compound & symmetry & functional & lowest optical phonon at the zone centre (negative if imaginary) [cm⁻¹] \\
\hline
Al2Mg2Te4Se & P-3m1 & HSE06+D3 & 25.93 \\